clean Si(001)-2×1, reaction SiH3Cl(g) → SiH2Cl* + H* (dissociative adsorption) at the two atoms of one dimer (bare Ge and bare Ge), 2.36 nm² cell
functional: RPBE//r²SCAN+rVV10
remark: r2SCAN+rVV10 missed its lab check on barriers
activation barrier (from the adsorbed state): 0.57 eV
transition-state energy (relative to the separated reactants): 0.63 eV
reverse barrier: 1.52 eV
overall barrier (largest rise from any state to a later one): 0.63 eV

the aqueous cleavage of the Ge-Si bond of GeH2(SiH3)-SiH3 (a cluster model of SiGe) by HF2⁻ with NH4⁺, 3 further explicit waters, etchant at 1 mol/L, its parts already together, direct path with no adduct
functional: PBE0-D3(BJ)/SMD//B3LYP-D4
remark: this method missed its lab check
Gibbs energy of the reactant complex relative to the separated reactants (25 °C): 25.0 kJ/mol
Gibbs energy of the transition state relative to the separated reactants (Ge-F forms, Ge-Si breaks and H transfer, 25 °C): 165.9 kJ/mol
Gibbs energy of the product complex relative to the separated reactants (25 °C): 47.3 kJ/mol

gallium nitride, nitrogen monovacancy complexed with a boron substitutional on gallium, in its lowest form at each charge
functional: DD-r²SCAN
remark: not checked against measurements
lowest principal value of the elastic dipole (positive if it expands the crystal) (charge +1, Fermi level at the valence band top): -20.9 eV
middle principal value of the elastic dipole (positive if it expands the crystal) (charge +1, Fermi level at the valence band top): -20.9 eV
highest principal value of the elastic dipole (positive if it expands the crystal) (charge +1, Fermi level at the valence band top): -3.6 eV

gas-phase reaction BH2N(CH3)2 → BH2NCH3 + CH3
functional: ωB97M-V//PBE0-D3(BJ)
remark: not checked against measurements
reaction enthalpy at 298 K: 372.9 kJ/mol

single Zr atom adsorbed on unsupported monolayer h-BN with an O-substituted B vacancy (3 rim sites occupied by O)
functional: HSE06+rVV10 on r²SCAN+rVV10 geometries
remark: the same calculation in r2SCAN+rVV10 missed its lab check
binding energy (at its deepest site, against the free atom, positive if bound): 1.76 eV
energy relative to an adatom on the pristine sheet (at its deepest site): -0.65 eV

bulk rock-salt NbN, stress-free
functional: r²SCAN+rVV10
remark: not checked against measurements
lattice constant a: 4.403 Å

ordered In0.75Al0.25As in P-43m, nickel substitutional on aluminum, an ordered alloy
functional: HSE06
remark: spin-orbit coupling matters here, and is left out; less sure for a partly filled d or f shell; this method missed its lab check
transition level above valence band (0/-1): 0.16 eV
transition level below conduction band (0/-1): 0.88 eV

clean Ru(0001) surface, reaction Ru(chd)(CO)3 → C9H7O3Ru* + H* (by C-H scission; Ru(chd)(CO)3 = tricarbonyl(1,3-cyclohexadiene)ruthenium) at a full inhibitor layer of trimethoxy(propyl)silane (bound by Si(nPr)(OMe)3 → SiC6H15O3* + ½ H2; 1.9 per nm²), 1.57 nm² cell
functional: rev-vdW-DF2//r²SCAN+rVV10
remark: not checked against measurements; an unconfirmed saddle; the inhibitors move aside, over an unknown barrier
transition-state energy (relative to the separated reactants): 1.11 eV
activation barrier (from the adsorbed state): 1.69 eV
shift of the transition-state energy by the inhibitor (inhibited less uninhibited surface, each at its best site): 3.51 eV

balanced reaction TaF5(g) + 5 Al(CH3)3(g) ⟶ Ta(s) + 5 CH3(g) + 5 Al(CH3)2F(g)
functional: optB88-vdW//rev-vdW-DF2
remark: this method missed its lab check, putting depositions too far uphill
electronic reaction energy: 7.00 eV
reaction free energy with each gas at 1 bar (200 °C): 3.82 eV
reaction free energy with each gas at 1 bar (300 °C): 3.24 eV
reaction free energy with each gas at 1 bar (400 °C): 2.66 eV

wet-etch step in which aqueous F⁻ together with NH4⁺ breaks the Si-O bond of SiF3-OSi(OH)3 (cluster model for SiO2), 3 further explicit waters, etchant at 1 mol/L, its parts already together, associative path
functional: LC-ωPBE-D3(BJ)/SMD//B3LYP-D4
remark: this method missed its lab check
Gibbs energy of the reactant complex relative to the separated reactants (25 °C): 11.3 kJ/mol
Gibbs energy of the first transition state relative to the separated reactants (Si-F forms, 25 °C): 16.2 kJ/mol
Gibbs energy of the first intermediate relative to the separated reactants (adduct, 25 °C): -34.5 kJ/mol
Gibbs energy of the second transition state relative to the separated reactants (Si-O forms, 25 °C): -10.9 kJ/mol
Gibbs energy of the second intermediate relative to the separated reactants (adduct, 25 °C): -28.3 kJ/mol
Gibbs energy of the third intermediate relative to the separated reactants (adduct, 25 °C): 1.9 kJ/mol

the gas-phase dissociative ionization e⁻ + OsO2Cl2 → OsO2Cl⁺ + Cl + 2 e⁻
functional: r²SCAN-D4//ωB97X-D3(BJ)
remark: not checked against measurements
thermochemical threshold energy at 0 K: 12.40 eV

a-GaZnO (Ga:Zn = 1:1), Ga atom (bonded to 6 O; to 5 O without the defect; 3.49 Å from the defect) at an O vacancy (charge 0; the missing O was bonded to 1 Ga and 2 Zn; nearest metals Ga at 1.4 Å, Zn at 1.6 Å, Zn at 2.2 Å, Ga at 3.1 Å and Ga at 3.5 Å)
functional: HSE06 on r²SCAN geometries
remark: such values missed their lab check; a learned potential made the glass
quadrupole coupling C_Q of ⁷¹Ga: -18.2 MHz

Ni5Al3 in Cmmm, 0.2 at.% excess Al, with the a axis shorter than b
functional: r²SCAN + transition-state theory with r²SCAN vibrations
remark: this method missed its lab check on diffusion in compounds; a lower path may exist
Arrhenius activation energy at 300 °C of the net-transport (not tracer) diffusivity of Ni (along c): 2.87 eV
log10 of the net-transport (not tracer) diffusivity of Ni in cm²/s at 100 °C (along c): -40.6
log10 of the net-transport (not tracer) diffusivity of Ni in cm²/s at 300 °C (along c): -27.1
log10 of the net-transport (not tracer) diffusivity of Ni in cm²/s at 400 °C (along c): -23.4
prefactor of the net-transport (not tracer) diffusivity of Ni (along c): 0.01 cm²/s
activation volume of the net-transport (not tracer) diffusivity of Ni (along c): 0.87 atomic volumes

polar orthorhombic (Pca21) HfO2 with Ce on 25% of the cation sites, stress-free, one quasi-random Hf24Ce8O64 cell, single domain, axis 1 the long one and 3 along the polarization as counted from fluorite
functional: LDA
remark: not checked against measurements
piezoelectric constant e33: -1.06 C/m²
piezoelectric constant e31: -0.20 C/m²
piezoelectric constant e32: -0.71 C/m²
piezoelectric constant e15: 0.07 C/m²
piezoelectric constant e24: 0.78 C/m²

gas-phase ion-pair formation e⁻ + MgCl(OEt) → Mg(OEt)⁺ + Cl⁻ + e⁻
functional: B2GP-PLYP-D3(BJ)//ωB97X-D3(BJ)
remark: not checked against measurements
thermochemical threshold energy at 0 K: 8.52 eV

non-crystalline In–Ga–Zn oxide with [In]:[Ga]:[Zn] = 2:1:2, O atom (bonded to 1 In and 2 Zn at 1.87 to 2.09 Å), defect-free, quenched sample 4
functional: HSE06 on r²SCAN geometries
remark: such values missed their lab check; a learned potential made the glass
quadrupole coupling C_Q of ¹⁷O: 4.90 MHz

(2×2) phase of fcc-site O on Ir(111) at 1/4 ML coverage, Cl atom (bonded to Si, and to Ir of the surface) of intact adsorbed SiMe3Cl, coverage 0.98 per nm²
functional: RPBE ΔSCF on r²SCAN+rVV10 geometries
remark: not checked against measurements; at best metastable, as a reacted form is lower
core-level Cl 2p3/2 binding-energy shift (relative to Cl bonded to Si in gaseous SiMe3Cl, after adding the adsorbate-free surface's work function): -0.55 eV

gas-phase reaction Ag(NEtMe) → Ag + NEtMe
functional: a collision-limit estimate on PBE0-D3(BJ)
remark: not checked against measurements
log10 of an upper bound on the high-pressure rate constant in s⁻¹ (200 °C): 4.7
log10 of an upper bound on the high-pressure rate constant in s⁻¹ (300 °C): 6.7
log10 of an upper bound on the high-pressure rate constant in s⁻¹ (400 °C): 8.1

reaction TaNF* + H* → TaN* + HF* on N-terminated ε-TaN(10-11)
functional: harmonic transition-state theory on RPBE//rev-vdW-DF2
remark: a reactant or product has no intact minimum
log10 of the forward rate constant in s⁻¹ (200 °C, per site at unit coverages): -26.8
log10 of the forward rate constant in s⁻¹ (300 °C, per site at unit coverages): -19.7
log10 of the forward rate constant in s⁻¹ (400 °C, per site at unit coverages): -14.7

the gas-phase dissociative ionization e⁻ + MoSF2 → MoF2 + S⁺ + 2 e⁻
functional: r²SCAN-D4//ωB97X-D3(BJ)
remark: not checked against measurements
thermochemical threshold energy at 0 K: 15.22 eV

a-InZnO (In:Zn = 1:3), Zn atom (with a share of the trapped electrons; neighbours O at 1.98, 2.06 and 2.15 Å; nearest metal Zn at 2.44 Å; 1.75 Å from the defect) at an O vacancy holding one H (charge -1; as H on metal; the missing O was bonded to 4 Zn; nearest metals Zn at 1.3 Å, Zn at 1.7 Å, Zn at 1.7 Å, Zn at 2.8 Å and In at 3.3 Å)
functional: LAK on r²SCAN geometries
remark: such values missed their lab check; a learned potential made the glass; it may ionize in a larger cell; metals trap two of the electrons, and in HSE06 such forms are almost never as stable as charge +1; includes a lasting rearrangement of the glass
quadrupole coupling C_Q of ⁶⁷Zn: -22.9 MHz
field-gradient asymmetry η: 0.38

adsorbed SiH2 on Co(0001)
functional: rev-vdW-DF2
net Bader charge on the adsorbate: 0.21 e
work function change on adsorption (one adsorbate per 0.85 nm²): -0.28 eV
highest harmonic wavenumber of the adsorbate: 2123 cm-1

reactant complex of the gas-phase oxidative addition Ru(chd)(CO)2 + NH3 → RuH(NH2)(chd)(CO)2, singlet; chd: 1,3-cyclohexadiene
functional: ωB97X-D3(BJ)
entropy at 298 K and 1 bar relative to the separated reactants: -145.5 J/(mol K)
total Hirshfeld charge on the first reactant's atoms: -0.22 e

Al(CH3)ClF(ads) on Al3Ti(110) with Al termination
functional: rev-vdW-DF2
remark: this method missed its lab check on binding energies
harmonic free energy of adsorption at 10 Pa (200 °C): -0.47 eV
harmonic free energy of adsorption at 10 Pa (300 °C): -0.21 eV
harmonic free energy of adsorption at 10 Pa (400 °C): 0.06 eV

vacancy-compensated Gd-doped Pca2₁ ZrO2, Gd on 12.5% of cation sites and vacancies on 3.12% of O sites, (001) film at 0% biaxial strain, one quasi-random Zr28Gd4O62 cell
functional: LDA
remark: not checked against measurements; a more distorted form of the stress-free polar phase is lower
lattice constant a: 5.228 Å
lattice constant b: 5.064 Å
lattice constant c: 5.115 Å

gas-phase dissociative ionization e⁻ + SiH(NMe2) → SiH + NMe2⁺ + 2 e⁻
functional: r²SCAN-D4//ωB97X-D3(BJ)
remark: not checked against measurements; a ground state's spin is unsure; the ion is taken intact, though it has a lower isomer
thermochemical threshold energy at 0 K: 12.47 eV

clean (001) surface of C54-TiSi2, tricarbonyl(trimethylenemethane)ruthenium adsorbed on a full inhibitor layer of acetylacetone (enol) (bound by Hacac → C5H7O2* + H*; 2.6 per nm²), less one molecule per cell,, 1.57 nm² cell
functional: transition-state theory on optB88-vdW//r²SCAN+rVV10
remark: not checked against measurements; the slab has a lower form; with estimated vibrations
Arrhenius activation energy of molecular desorption (250 °C): 1.56 eV
log10 of the rate constant of molecular desorption in s⁻¹ (150 °C): 0.6
log10 of the rate constant of molecular desorption in s⁻¹ (250 °C): 4.2
log10 of the rate constant of molecular desorption in s⁻¹ (350 °C): 6.6

amorphous InGaZnO4, In atom (bonded to 6 O at 2.09 to 2.25 Å), defect-free, quenched sample 3
functional: r²SCAN with semicore states
remark: such values missed their lab check, which had only other elements; a learned potential made the glass
quadrupole coupling C_Q of ¹¹⁵In: 246 MHz

amorphous In-Ga-Zn oxide (In:Ga:Zn = 2:3:1), In atom (neighbours O at 2.07, 2.10, 2.11, 2.12 and 2.20 Å; nearest metal Ga at 3.11 Å; 5.01 Å from the defect) at an O vacancy (charge +1; the missing O was bonded to 3 In; nearest metals In at 1.7 Å, In at 2.2 Å, In at 2.3 Å, Ga at 3.1 Å and Zn at 3.4 Å)
functional: HSE06 on r²SCAN geometries
remark: not checked against measurements; a learned potential made the glass; this method's Ga and In couplings were 30 to 70% too small in two measured radicals; the isotropic part lacks core polarization; this form is never the stable one in HSE06
isotropic ¹¹⁵In hyperfine coupling: 129 MHz
principal ¹¹⁵In hyperfine value (smallest in size): 124 MHz
principal ¹¹⁵In hyperfine value (middle in size): 125 MHz
principal ¹¹⁵In hyperfine value (largest in size): 137 MHz

suspended 5-cation-layer-thick membrane cut parallel to the (110) plane of polar orthorhombic HfO2 (Pmn2_1), indexed on a 3.4 × 5.1 × 3.8 Å cell, at -1.5% biaxial strain, bare
functional: r²SCAN+rVV10
remark: not checked against measurements
in-plane stress along the cell's 7.12 Å edge (of the equally strained bulk crystal, positive if tensile): -5.87 GPa
in-plane stress perpendicular to the cell's 7.12 Å edge (of the equally strained bulk crystal, positive if tensile): -4.95 GPa
in-plane shear stress magnitude along the cell's 7.12 Å edge (of the equally strained bulk crystal): 0.92 GPa
surface stress along the cell's 7.12 Å edge (positive if tensile): 5.32 N/m
surface stress perpendicular to the cell's 7.12 Å edge (positive if tensile): 4.63 N/m
magnitude of the shear surface stress along the cell's 7.12 Å edge: 0.66 N/m

ZrO2:Ti (Pca2₁, Ti on 6.25% of cation sites), (001) film at +2% biaxial strain, one quasi-random Zr30Ti2O64 cell, single domain, axis 1 the long one and 3 along the polarization as counted from fluorite
functional: GGA-PBEsol
remark: not checked against measurements
piezoelectric constant d33,f of a clamped film (along its normal): -6.63 pm/V

quartz (silica) in P3221, magnesium substitutional on silicon complexed with a carbon substitutional on oxygen, charge -1, spin 1/2, about C1 symmetry, nucleus: O with 2 Si at 1.59 to 1.63 Å, 2.87 Å from the atom with the most spin
functional: DD-PBE0 on HSE06 geometries
isotropic ¹⁷O hyperfine coupling a: -18.6 MHz
axial ¹⁷O hyperfine coupling b (A∥ = a + 2b): -2.45 MHz
quadrupole coupling eQVzz/h of ¹⁷O: -5.57 MHz
net spin on the atom (in its Voronoi cell): 0.019 electrons